First-principles data

We ran TM on Cs2HfCl4Br2 (space group C2/m) and found that its average electron effective mass is 2.12 m_e. We ran v2-sregTM on HfTeSCl₂ (space group Cm, #8) and found that its average electron effective mass is 0.50 m_e. We ran MS0 on BeCd₂SeTe₂ (space group I4̄m2, #119) and found that its average electron effective mass is 0.14 m_e. When Ba2NiPtO6 (space group P3m1) is calculated with optB88-vdW, the average electron effective mass is 1.86 m_e. When BeCdSe₂ (space group I4̄2d, #122) is calculated with DFT (LDA), the average electron effective mass is 0.14 m_e. When Ca₂Bi₂Te₃SeBr₂ (space group Cm, #8) is calculated with DFT-r2SCAN, the average electron effective mass is 0.28 m_e. When Cs₂AlHF₄ (space group P4/mmm, #123) is calculated with DFT-r2SCAN, the average electron effective mass is 0.86 m_e. We ran DFT-PBEsol on Ba₅SrS₅O (space group Cm, #8) (remark: doubtful) and found that its average electron effective mass is 0.48 m_e. When Sn₂GeSiO₈ (space group Imm2, #44) is calculated with MS-PBEl, the average electron effective mass is 0.26 m_e. When PbBrI (space group P6̄2m, #189) is calculated with DFT-HSE06, the average electron effective mass is 0.27 m_e. When Cd₄ZnS₄Se (space group R3m, #160) is calculated with DFT-PBEsol, the average electron effective mass is 0.11 m_e. We ran r2SCAN+rVV10+SOC on In₃Al₂P₃Sb₂ (space group Cm, #8) and found that its average electron effective mass is 0.10 m_e. When Mg₆Zn₂SeS₅Te₂ (space group Fmm2, #42) is calculated with DFT-PBEsol, the average electron effective mass is 0.21 m_e. When Sb2Ge2O7 (space group C2/m) is calculated with revTPSS, the average electron effective mass is 0.47 m_e. When Ca₃Ag₂F₈ (space group P2/m, #10) is calculated with r2SCAN+D3(BJ)-ATM, the average electron effective mass is 0.98 m_e. We ran r2SCAN+D3(BJ) on a two-dimensional crystal of Hf₂ZrSe₆ (space group C2/m, #12) (2L) (remark: doubtful) and found that its average electron effective mass is 0.40 m_e. When Ca₄Ag₂BiSbS₈ (space group C2/m, #12) is calculated with DFT (LDA) (remark: doubtful), the average electron effective mass is 0.30 m_e. We ran DFT-HSE06 on SrAu₂SnS₄ (space group I222, #23) and found that its average electron effective mass is 0.39 m_e. When LiZnCdGaSe₄ (space group I4̄, #82) is calculated with DFT-HSE06, the average electron effective mass is 0.17 m_e. When La₆BiSbO₆ (space group Cm, #8) is calculated with DFT-PBEsol, the average electron effective mass is 0.83 m_e. When LiScI₄ (space group C2/m, #12) is calculated with rVV10 (remark: doubtful), the average electron effective mass is 1.31 m_e. When BaSrBi₄S₁₂ (space group C2/m, #12) is calculated with DFT-r2SCAN, the average electron effective mass is 0.62 m_e. When HgMg₂Zn₂SeTe₄ (space group Cm, #8) is calculated with DFT-r2SCAN, the average electron effective mass is 0.12 m_e. When AcLaTl2Se4 (space group P2/m) is calculated with DFT-PBEsol (remark: doubtful), the average electron effective mass is 0.90 m_e. When AgBO₂ (space group C2/c, #15) is calculated with N12, the average electron effective mass is 0.72 m_e. We ran DFT-PBEsol on Ca₂Zn₂S₃O (space group Pmm2, #25) and found that its average electron effective mass is 0.27 m_e. When Hg₂Zn₈S₂Te₇Se (space group C2, #5) is calculated with DFT-r2SCAN, the average electron effective mass is 0.10 m_e. We ran MS1 on Ga2SSeTe (space group Cm) and found that its average electron effective mass is 0.22 m_e. When LaHCl₂ (space group Cmcm, #63) is calculated with r2SCAN+D3(BJ), the average electron effective mass is 2.40 m_e. We ran DFT-HSE06 on Cs₂GeBr₆ (space group Fm3̄m, #225) and found that its average electron effective mass is 0.50 m_e. Measurements on MoS2 (P63/mmc) find an electron mass of 0.85 m_e (approximate, electron-doped surface layer, density of order 1e13 cm-2, ARPES). When 3R-MoS₂ is calculated with rev-vdW-DF2, the average electron effective mass is 0.64 m_e. When AgHg2BSe4 (space group I-4) is calculated with DFT-HSE06, the average electron effective mass is 0.07 m_e.